Simulation summary

1. hydroxylated monoclinic HfO2(-111), with 2.3 terminal OH and 2.3 bridging OH per nm², C atom (in C8H11O2Si; bonded to H and 2 C; one of 5 alike) of the adsorbed product of the step O-H* + SiPh(OMe)3 → O-SiPh(OMe)2* + MeOH, coverage 0.76 per nm²: r2SCAN ΔSCF on r2SCAN+rVV10 geometries (remark: not checked against measurements; the product may have lower forms) core-level C 1s binding-energy shift (relative to C bonded to H and 2 C in gaseous SiPh(OMe)3, a mean over 2 such atoms) -0.56 eV, initial-state part of the C 1s shift (relative to C bonded to H and 2 C in gaseous SiPh(OMe)3, a mean over 2 such atoms) 0.12 eV, final-state (screening) part of the C 1s shift (relative to C bonded to H and 2 C in gaseous SiPh(OMe)3, a mean over 2 such atoms) -0.68 eV